K2NiF4-type Ca2GeO4 by B1WC → calculated band gap 4.8 eV
Sc4BiSe3 (space group Pmmm) by BEEF-vdW → density of states within about 0.4 eV of the Fermi level 0.637 states/eV per atom
hexagonal YGaO3 (space group P6_3cm), Ge substitutional on Ga, 1 of 6 replaced by LDA → calculated widest gap near the Fermi level 2.594 eV, calculated gap between filled and empty levels 0.000 eV
SnNi2Se3 (space group P-3m1) by PBEsol → volume 18 Å³/atom
HfZr3N2 (space group Cmmm), Sn substituting for Hf, 1 in 4 by HSE06 → density of states within about 0.4 eV of the Fermi level 0.343 states/eV per atom
Ti4MoCo3 (space group P4/mmm), (110) surface, thickness t = 10.7 Å by r2SCAN → mean distance to the nearest neighbour 2.490 Å, distance between the film's outermost nuclei 8.930 Å, shortest distance between two atoms 2.345 Å
Al6P5Sb (space group C2), (100) surface, 17.7 Å film by HSE06 → ionization energy 5.7 eV
IrRhZnIn (space group P-43m) by HSE06 → calculated band gap 0.0 eV